- Cu2 Ga1 O4 Sc1 (P-3m1): DFT-PBEsol low-frequency dielectric constant 12.0